Computed values

r²SCAN predicts that hexagonal LaBr3 has an optical dielectric constant calculated with r2SCAN of 4.20.

r²SCAN gives tetragonal scheelite VBiO4 an optical dielectric constant calculated with r2SCAN of 6.52.

r²SCAN predicts that hexagonal CdRbSb (P63/mmc) has an optical dielectric constant calculated with r2SCAN of 11.33.

r²SCAN gives monoclinic ZnCd2TeO6 (P21/c) an optical dielectric constant calculated with r2SCAN of 4.47.

r²SCAN gives tetragonal Ga2MgSiN4 (I-42m) an optical dielectric constant calculated with r2SCAN of 4.78.

r²SCAN predicts that tetragonal ZnCs2F4 (I4/mmm) has an optical dielectric constant calculated with r2SCAN of 2.43.

r²SCAN gives trigonal LuTeI (P3m1) an optical dielectric constant calculated with r2SCAN of 5.86.

r²SCAN gives orthorhombic Cs2SiP2 (Ibam) an optical dielectric constant calculated with r2SCAN of 5.21.

r²SCAN gives orthorhombic ordered Cd0.5Zn0.5As2 (F222) an optical dielectric constant calculated with r2SCAN of 13.40.

r²SCAN gives rhombohedral Cu3Cs3P2 (R-3m) an optical dielectric constant calculated with r2SCAN of 6.40.

r²SCAN predicts that tetragonal HgBaSiTe4 (I-4) has an optical dielectric constant calculated with r2SCAN of 8.21.

r²SCAN gives orthorhombic BaOHF (Imm2) an optical dielectric constant calculated with r2SCAN of 2.53.